DFT (LDA) predicts that Ag₄SbAs₃Se₄ (space group Pm) (remark: doubtful: it includes the strain energy of another functional's geometry) has a formation energy referenced to the Pnma phases of AgSbSe and AgAsSe of -0.935 meV per atom.